Cd2Al2O5 [R3m]; HSE06 with spin-orbit coupling where it matters, over all directions; m_e*: 0.33 m_e
CuZn2InSe4 [I-42m]; r2SCAN+rVV10, without spin-orbit coupling, over all directions; m_e*: 0.10 m_e
CaGeSe2 [P2_1/c]; r2SCAN+rVV10, without spin-orbit coupling, over all directions; m_e*: 0.24 m_e
thortveitite-type scandium digermanate; HSE06 with spin-orbit coupling where it matters, over all directions; m_e*: 0.58 m_e
Cu2ZnSiTe2S2 [Fmm2]; r2SCAN, without spin-orbit coupling, over all directions; m_e*: 0.32 m_e
Ga4SnS4 [Pa-3]; r2SCAN, without spin-orbit coupling, over all directions; m_e*: 0.28 m_e
Bi2Se2S [R-3m]; r2SCAN, over all directions; m_e*: 0.17 m_e
Ba2PrRuO6 [C2/m]; r2SCAN+rVV10; m_e*: 0.87 m_e
tricalcium tungstate [R-3]; r2SCAN+rVV10; m_e*: 2.07 m_e
Ga8O5(BO4)(BO3)3 [Cm]; HSE06 with spin-orbit coupling where it matters, over all directions; m_e*: 0.44 m_e
clinopyroxene magnesium metagermanate [C2/c]; HSE06 with spin-orbit coupling where it matters, over all directions; m_e*: 0.39 m_e
magnesium zirconium trioxide [R-3]; HSE06 with spin-orbit coupling where it matters, over all directions; m_e*: 3.20 m_e